Calculated properties

Formula, System, Method, Remark, Minimum Si–N bond length [Å], Longest Si–N bond length [Å], d(Si–O_ads) [Å]
β-Si3N4(0001) termination carrying 6.0 NH2 + 6.0 NH per nm², "surface Si atom (bonded to 3 N, and to O of the adsorbate; 1.4 Å below the adsorbate-free surface's top heavy atom) beside reacted HCHO (turned into CH4NO (with NH2 from the slab, on Si)), surface concentration Γ = 0.67 nm⁻²", r2SCAN+rVV10, other products may be lower, 1.71, 1.72, 1.65